compound & method & remark & minimum Sc–W distance for defect charge +1 [Å] & Bader charge on Sc (q = +1) [e] & total magnetic moment (spin only) in charge state 0 [μB] & minimum Sc–W distance for defect charge 0 [Å] & Bader charge on Sc (q = 0) [e] & total magnetic moment (spin only) in charge state -1 [μB] \\
\hline
S-site Sc in free-standing 2H-WS2 single layer & DFT-HSE06 & such sites, shapes and spins missed their lab check & 2.64 & 1.54 & 1 & 2.74 & 1.46 & 0.0 \\